{"compound": "otherwise H-passivated 4H-SiC(0001) surface with bilayer-high steps", "system": "reaction N2(g) → N2* (addition to dangling bonds; one N atom bonds to each site) at two neighbouring atoms of a step's edge (bare C and bare C), A = 2.62 nm² per surface cell", "method": "HSE06-D3(BJ)//r2SCAN+rVV10", "remark": "not checked against measurements", "energy of adsorption before reaction, with negative values for bound states [eV]": -0.15, "reaction energy from separated reactants to product [eV]": 0.52}
{"compound": "hydroxylated monoclinic HfO2(-111) with 2.3 terminal and 2.3 bridging OH/nm²", "system": "reaction O-MoF5* + H2O → O-MoF4(OH)* + HF (co-reactant's ligand exchange; following O-H* + MoF6 → O-MoF5* + HF; the grafted Mo is bonded to two O of the surface), A = 1.31 nm² per surface cell", "method": "rev-vdW-DF2//r2SCAN+rVV10", "remark": "not checked against measurements; the reference surface relaxed to a lower form", "energy of adsorption before reaction, with negative values for bound states [eV]": -1.31, "energy of the separated products relative to the separated reactants [eV]": 0.26, "E_rxn at the most stable site found (separated products vs. separated reactants) [eV]": 0.07, "ΔE_rxn from the separated reactants to the adsorbed products, prior to desorption [eV]": -0.41, "energy of desorption of the gaseous product [eV]": 0.66}
{"compound": "clean Ge(001)-2×1 terminated by a monolayer of Si", "system": "reaction PH3(g) → PH2* + H* (dissociative adsorption) at the two atoms of one dimer (bare Si and bare Si), A = 2.56 nm² per surface cell", "method": "RPBE//r2SCAN+rVV10", "remark": "not checked against measurements", "energy of adsorption before reaction, with negative values for bound states [eV]": -0.67, "reaction energy from separated reactants to product [eV]": -1.72}
{"compound": "otherwise H-passivated Si(001)-2×1 surface", "system": "reaction SiHCl3(g) → SiHCl2* + Cl* (dissociative adsorption; SiHCl2 goes to the Sn atom and Cl to the Si atom) at the two atoms of one dimer (bare Si and bare Sn), A = 2.36 nm² per surface cell", "method": "rev-vdW-DF2//r2SCAN+rVV10", "remark": "not checked against measurements", "energy of adsorption before reaction, with negative values for bound states [eV]": -0.40, "reaction energy from separated reactants to product [eV]": -1.64}
{"compound": "Si(111) covered by 1 ML F (one per top Si atom)", "system": "etch step (*Si)3Si• + HBr(g) → (*Si)3SiBr + H(g) (the dangling bond taking Br from HBr), surface area of 1.15 nm² per cell", "method": "HSE06-D3(BJ)//r2SCAN+rVV10 with a CCSD(T) cluster correction", "remark": "not checked against measurements", "energy of adsorption before the reaction step (negative if bound) [eV]": -0.26, "ΔE (separated reactants → separated products) [eV]": 0.27, "ΔE_rxn (separated reactants → adsorbed products, before desorption) [eV]": 0.27, "ΔE_des of the gaseous product [eV]": -0.01}
{"compound": "NH2/NH-terminated β-Si3N4(0001) (6.0 NH2 nm⁻², 6.0 NH nm⁻²)", "system": "reaction N-H* + RuCp2 → N-Ru(C5H5)* + CpH (first ligand exchange), A = 1.50 nm² per surface cell", "method": "r2SCAN+rVV10", "remark": "not checked against measurements", "energy of adsorption before reaction, with negative values for bound states [eV]": -0.58, "energy of the separated products relative to the separated reactants [eV]": 2.72, "E_rxn at the most stable site found (separated products vs. separated reactants) [eV]": 2.04, "ΔE_rxn from the separated reactants to the adsorbed products, prior to desorption [eV]": 1.42, "energy of desorption of the gaseous product [eV]": 1.30}
{"compound": "hydroxylated wurtzite ZnO(0001) with 5.6 bridging OH/nm²", "system": "reaction O-H* + MoO2Cl2 → O-MoO2Cl* + HCl (first ligand exchange), A = 1.08 nm² per surface cell", "method": "r2SCAN+rVV10", "remark": "not checked against measurements; a more strongly bound state lies off this path; other bonds change too; the polar slab has an unscreened field", "energy of adsorption before reaction, with negative values for bound states [eV]": -3.13}
{"compound": "hydroxylated α-cristobalite SiO2(101) (4.9 OH/nm², single silanols)", "system": "etch step (*O)3Zr(OH) + HF(g) → (*O)3ZrF + H2O(g) (HF replacing OH; Zr in place of the reacting Si atom), simulation cell of 1.63 nm²", "method": "rev-vdW-DF2//r2SCAN+rVV10", "remark": "not checked against measurements; a lower adsorbed state, with the proton already passed, may exist", "energy change on adsorption of the intact reactant (negative if bound) [eV]": -0.65}
{"compound": "otherwise H-covered Si0.75Ge0.25(001)-2×1, strained to the lattice of Si (−1.0%)", "system": "reaction B2H6(g) → BH3* + BH3(g) (dissociative adsorption) at the two atoms of one dimer (bare Ge and bare Ge), 2.36 nm² cell", "method": "RPBE//r2SCAN+rVV10", "remark": "not checked against measurements; one random arrangement of the alloy", "energy of adsorption before reaction, with negative values for bound states [eV]": 0.08, "energy of the separated products relative to the separated reactants [eV]": 0.93}
{"compound": "otherwise bare AlN(0001) with a 2x2 array of Al adatoms", "system": "reaction SiH4(g) → SiH3* + H* (dissociative adsorption; SiH3 goes to the Al adatom and H to the Al rest atom) at an adatom and the nearest rest atom (bare Al and bare Al), in-plane supercell area of 1.00 nm²", "method": "RPBE//r2SCAN+rVV10", "remark": "not checked against measurements", "energy change on reactant adsorption (adsorbed minus separated) [eV]": 0.03}
{"compound": "clean GaN(10-10) surface", "system": "etch step CHF3(g) → CF2 (near the surface, with no covalent bond to it) + F (on 1 Ga) + H (on 1 N) (CHF3 breaking its C-F bond), simulation cell of 0.99 nm²", "method": "HSE06-D3(BJ)//r2SCAN+rVV10", "remark": "not checked against measurements", "energy change on adsorption of the intact reactant (negative if bound) [eV]": -0.48, "product energy relative to the separated reactants [eV]": -0.06}
{"compound": "(2×1)-reconstructed Ge(100) surface with each dimer atom capped by a single Cl", "system": "etch step (*Ge)2(*GeCl)GeCl + NH3(g) → (*Ge)2(*GeCl)Ge(NH2) + HCl(g) (NH3 replacing Cl), simulation cell of 1.28 nm²", "method": "rev-vdW-DF2//r2SCAN+rVV10", "remark": "not checked against measurements", "energy change on adsorption of the intact reactant (negative if bound) [eV]": -0.46, "ΔE_rxn with reactants and products at infinite separation [eV]": 0.58, "ΔE (separated reactants → adsorbed products) [eV]": 0.36, "desorption energy E_des of the volatile product [eV]": 0.22}
{"compound": "Mo(110) with a 0.5 ML p(2×1) O overlayer in threefold hollow sites", "system": "reaction AlMe3 → AlMe2* + Me* (dissociative adsorption), A = 1.12 nm² per surface cell", "method": "RPBE//r2SCAN+rVV10", "remark": "not checked against measurements", "energy of adsorption before reaction, with negative values for bound states [eV]": 0.02, "reaction energy from separated reactants to product [eV]": -0.94}
{"compound": "a-Ta2O5 surface, OH coverage 4.7 nm⁻²", "system": "reaction O-Hf(NEtMe)3* + H2O → O-Hf(NEtMe)2(OH)* + HNEtMe (co-reactant's ligand exchange; following O-H* + Hf(NEtMe)4 → O-Hf(NEtMe)3* + HNEtMe; the grafted Hf is bonded to one O and one OH of the surface), A = 1.27 nm² per surface cell", "method": "ωB97M-V//r2SCAN+rVV10", "remark": "not checked against measurements; one patch of a glass that a learned potential made", "energy of adsorption before reaction, with negative values for bound states [eV]": -0.77, "energy of the separated products relative to the separated reactants [eV]": -0.21, "E_rxn at the most stable site found (separated products vs. separated reactants) [eV]": -0.62, "ΔE_rxn from the separated reactants to the adsorbed products, prior to desorption [eV]": -1.27, "energy of desorption of the gaseous product [eV]": 1.06}
{"compound": "W(110) clean surface", "system": "reaction HfCl4 → HfCl3* + Cl* (dissociative adsorption), A = 1.13 nm² per surface cell", "method": "RPBE//r2SCAN+rVV10", "remark": "not checked against measurements", "energy of adsorption before reaction, with negative values for bound states [eV]": -1.12, "reaction energy from separated reactants to product [eV]": -0.66, "best-site reaction energy, separated reactants to product (best of the sites found) [eV]": -1.17}
{"compound": "surface site with coordination number 5 on α-AlF3(01-12)", "system": "ligand transfer F* + Si(CH3)4 → CH3* + SiF(CH3)3, which hands CH3 to a top Al atom (originally bonded to 5 F), surface area of 1.92 nm² per cell", "method": "ωB97M-V//r2SCAN+rVV10", "remark": "not checked against measurements", "energy of adsorption before the reaction step (negative if bound) [eV]": -0.89, "ΔE (separated reactants → separated products) [eV]": 1.15, "ΔE_rxn (separated reactants → adsorbed products, before desorption) [eV]": -0.63, "ΔE_des of the gaseous product [eV]": 1.78}